layered hexagonal (held flat) Al0.75Sc0.25N with Ga on 25% of the cation sites, stress-free, one quasi-random Al24Sc12Ga12N48 cell / GGA-PBEsol (remark: not checked against measurements) / energy relative to the wurtzite phase 152.7 meV per formula unit
Ca/Zr co-doped rocksalt GaN with 8.33% Ca and 8.33% Zr on the cation sites, zero stress, one Ga₄₀Ca₄Zr₄N₄₈ special quasirandom structure (SQS) / GGA-PBEsol (remark: the same calculation in r2SCAN+rVV10 missed its lab check) / energy relative to the wurtzite phase 562.1 meV per formula unit
rock salt AlN with Zn on 16.7% of the cation sites and Ti on 16.7% of the cation sites, stress-free, one quasi-random Al32Zn8Ti8N48 cell / r²SCAN (remark: the same calculation in r2SCAN+rVV10 missed its lab check) / energy relative to the wurtzite phase 290.8 meV per formula unit
hexagonal AlN (layered, basal planes fixed flat) with site occupancies of 2.08% Be (cation) and 2.08% O (anion), zero stress, one Al₄₇BeN₄₇O special quasirandom structure (SQS) / HSE06 on r2SCAN+rVV10 geometries (remark: not checked against measurements) / energy relative to the wurtzite phase 218.6 meV per formula unit